HSE06 (relaxed in HSE06) gives interstitial H in amorphous InGaZnO4 of low density (5.53 g/cm³) (168-atom sample no. 2, Fermi level at the conduction band minimum, against ½H2) (remark: a learned potential made the glass; not checked against measurements; includes a lasting rearrangement of the glass) an energy of formation at the most favourable site as a hydroxyl group with two neighbouring trapped electrons (charge -1) of 0.11 eV.